Simulation summary

* Mg₃Se₂S [#164]: DFT-r2SCAN electronic part of the relative permittivity at the r²SCAN level 5.47
* Sb₄Te₃ [#166], gap: HSE06: Meep, on r2SCAN+rVV10 mask ΔBF between two pitches 11.0 nm, contrast of the reticle's dense line/space pattern 95.4 %